{"formula": "HfS2 (P-3m1) with Ta replacing 2.08% of the Hf atoms, i.e. 3.1×10²⁰ Ta atoms per cm³", "case": "layered bulk, neutral dopants in a periodic supercell, undoped r2SCAN+rVV10 lattice parameters, without SOC", "xc": "LAK on r2SCAN+rVV10 geometries", "remark": "not checked against measurements; its carriers are neither clearly free nor bound", "calculated mean energy of the majority-spin Ta d level in the gap above the valence band edge [eV]": 1.57, "calculated low-energy edge of the majority-spin tantalum d level in the forbidden gap, referenced to the valence band top [eV]": 1.41, "calculated upper edge of the majority-spin Ta d in-gap level relative to the VBM [eV]": 1.64, "filling of the majority-spin Ta d level in the gap [%]": 28, "share on Ta of the majority-spin Ta d level in the gap [%]": 44}